## triclinic Na14Cd3Sb4O20 (P1)
r2SCAN meta-GGA results
deinsertion voltage for the most easily removed sodium atom: 1.71 V
volume occupied by the most loosely bound sodium atom: 11.5 Å^3
E_b of the most loosely bound Na atom: 1.71 eV
potential at which sodium deinsertion begins: 1.71 V